Compound, Symmetry, Case, Method, Remark, Result
tetragonal SrTiO3, I4/mcm, "Pt on Ti's site, charge -1, spin 1/2, about C1 symmetry, nucleus: Ti with 6 O at 1.81 to 2.06 Å, 3.94 Å from the atom with the most spin", HSE06, hardly checked against measurements for such a metal; some of the distortion may be the host's own, isotropic part of the ⁴⁷Ti hyperfine tensor -7.40 MHz; dipolar hyperfine constant T for ⁴⁷Ti (A∥ = a_iso + 2T) -1.76 MHz
O vacancy near the interface of SiO2 on relaxed Si0.25Ge0.75(001), -, "z = 3.1 Å into a-SiO2 (z = 0 at interface 1), bonding neighbors: 2 Si", HSE06, one site in one model; one charge is only metastable; not converged with the cell's size; this method missed its lab check; includes rebonding, configuration-coordinate difference ΔQ between the +1 and 0 charge states 11.8 amu^½ Å